Calculated properties

rev-vdW-DF2 gives the dissociation of adsorbed CNH into adsorbed CN and H on Mo(111) (remark: this method missed its lab check) an activation barrier from the adsorbed reactant of 0.87 eV.
optB88-vdW//rev-vdW-DF2 predicts that CH3CH(C)NCHCNCCH(ads) → CH3CH(C)NCHCNC(ads) + CH(ads) on Ni(111) (remark: the same calculation in rev-vdW-DF2 missed its lab check; the saddle has no imaginary mode on a rigid slab; the surface itself rearranges) has an activation barrier from the adsorbed reactant of 0.87 eV.
RPBE//rev-vdW-DF2 predicts that the elementary step SiH2N(CH3)2* + * → N(CH3)2* + SiH2* on Si-terminated CoSi2(111) has an activation barrier from the adsorbed reactant of 0.76 eV.
optB88-vdW//rev-vdW-DF2 predicts that the reaction CH2C(O)CHCO* → CHC(O)CHCO* + H* on Ru(10-11) (remark: the same calculation in rev-vdW-DF2 missed its lab check) has an activation barrier from the adsorbed reactant of 0.93 eV.
RPBE//rev-vdW-DF2 gives the reaction cyclo[CH2CHCHCHCHCH]* → C6H6* + H* on Si-terminated Mo5Si3(110) an activation barrier from the adsorbed reactant of 0.76 eV.
r2SCAN+rVV10//rev-vdW-DF2 gives the reaction CH2NH* → CH2* + NH* on Si-terminated tetragonal WSi2(112) (remark: the same calculation in rev-vdW-DF2 missed its lab check) an activation barrier from the adsorbed reactant of 1.47 eV and an energy of the transition state relative to the gas-phase reactant of -0.61 eV.
r2SCAN+rVV10//rev-vdW-DF2 gives the dissociation of adsorbed CH3C(CH3)(O)N into adsorbed CH3C(CH3)N and O on Cu(111) (remark: the same calculation in rev-vdW-DF2 missed its lab check) an activation barrier from the adsorbed reactant of 0.18 eV.
rev-vdW-DF2 predicts that SiH2CH3* dissociation to CH3* and SiH2* on the silicon-terminated (021) surface of C49-phase TiSi2 (a < c < b setting) (remark: this method missed its lab check) has an activation barrier from the adsorbed reactant of 1.37 eV.
r2SCAN+rVV10//rev-vdW-DF2 predicts that the reaction AlH2(EtCp)* → AlH2* + (EtCp)* on Al/Co-terminated CoAl(110) (remark: the same calculation in rev-vdW-DF2 missed its lab check; the saddle has no imaginary mode on a rigid slab; the energy of spin polarization is rev-vdW-DF2's; the slab's lower magnetic state isn't used) has an activation barrier from the adsorbed reactant of 0.72 eV and an energy of the transition state relative to the gas-phase reactant of -3.89 eV.
optB88-vdW//rev-vdW-DF2 gives Al(CH3)2Cl_ad → Al(CH3)Cl_ad + CH3_ad on CuAl2(001) (θ phase, Al-terminated, 2.2 preadsorbed acac/nm²) (1.83 nm² cell, acac: acetylacetonate) (remark: the same calculation in rev-vdW-DF2 missed its lab check on clean surfaces' barriers; the surface itself rearranges; the layer has a lower arrangement that the search missed) an activation barrier from the adsorbed reactant of 0.92 eV.
rev-vdW-DF2 gives H elimination from adsorbed cyclo[C(CHCH3)CHCHCHCH] to adsorbed cyclo[C(CHCH2)CHCHCHCH] plus adsorbed H on the Al-terminated RuAl(100) surface (remark: this method missed its lab check) an activation barrier from the adsorbed reactant of 1.31 eV and an energy of the transition state relative to the gas-phase reactant of -1.33 eV.
optB88-vdW//rev-vdW-DF2 predicts that H atom transfer from adsorbed CH3N to the Si-terminated (112) surface of tetragonal MoSi2, leaving CH2N* (remark: the same calculation in rev-vdW-DF2 missed its lab check; the surface itself rearranges; the barrier may be too low, as DFT didn't follow the whole path) has an activation barrier from the adsorbed reactant of 1.40 eV.
optB88-vdW//rev-vdW-DF2 gives the reaction CCHCHCCCO* → CCHCHCC* + CO* on Rh(211) (remark: the same calculation in rev-vdW-DF2 missed its lab check) an activation barrier from the adsorbed reactant of 0.24 eV.
optB88-vdW//rev-vdW-DF2 gives the reaction Ti(CH3NCH2)* → Ti* + CH3NCH2* on Si-terminated TiSi(210) (axes b < c < a) (remark: the same calculation in rev-vdW-DF2 missed its lab check) an activation barrier from the adsorbed reactant of 1.24 eV.
RPBE//rev-vdW-DF2 predicts that Ir(C2H4)2(acac)* → Ir(C2H4)2* + acac* on Ir(111) (acac: acetylacetonate) (remark: it probably has a faster way to split; DFT didn't follow the whole path; the reactant is unbound in this method, so this means little) has an activation barrier from the adsorbed reactant of 0.32 eV.
RPBE//rev-vdW-DF2 predicts that hydrogen loss from adsorbed CH3NH (CH3NH* → CH3N* + H*) on the Ni/Si-terminated NiSi(010) slab with bulk axes b < a < c has an activation barrier from the adsorbed reactant of 1.09 eV.